Computed values

At the DFT (r2SCAN) level, a Sc2NiIrAl4(001) slab (space group Amm2) (outermost layer Sc, subsurface 2 Al) shows a work function of 3.1 eV.
According to DFT (r2SCAN), a Ba2Ta15O32(0001) slab (space group R-3) (outermost layer half a plane of Ta, subsurface Ba) has a work function of 4.3 eV.
At the DFT (r2SCAN) level, a delta-Cr(100) slab (outermost layer Cr, subsurface 3 Cr) shows a work function of 4.3 eV. In experiments on Cr (Im-3m), the work function is 4.46 eV (single crystal, (100) face).
At the DFT (r2SCAN) level, the (110) surface of BaNb8O14 (space group Pbam) (ending in Nb over 2 O) shows a work function of 4.3 eV.
At the DFT (r2SCAN) level, an YWC2(101) slab (space group Pnma) (outermost layer Y, subsurface C and Y) shows a work function of 2.7 eV.
According to DFT (r2SCAN), an YRuO3(010) slab (space group Pnma) (outermost layer YO, subsurface O) has a work function of 2.8 eV.
At the DFT (r2SCAN) level, the (101) surface of Au4Ga3 (space group I4/mmm) (ending in Au over Ga, Au and Ga) shows a work function of 4.6 eV.
According to r2SCAN+rVV10, a LaAsTe(102) slab (space group Pnma) (outermost layer half a plane of As, subsurface As) has a work function of 4.7 eV.
At the DFT (r2SCAN) level, a Sr3CaFe4O12(011) slab (space group Amm2) (outermost layer half a plane of O, subsurface O) shows a work function of 5.7 eV.
According to DFT (r2SCAN), a HoCu4Cd(100) slab (space group F-43m) (outermost layer Ho, subsurface 2 Cu) has a work function of 2.9 eV.
At the DFT (r2SCAN) level, a LaAgIn5(001) slab (space group P4/mmm) (outermost layer 2 In, subsurface Ag) shows a work function of 4.2 eV.
At the DFT (r2SCAN) level, the (100) surface of Ru2Zn3Sn2 (space group Pnma) (ending in RuZn over Zn) shows a work function of 4.6 eV.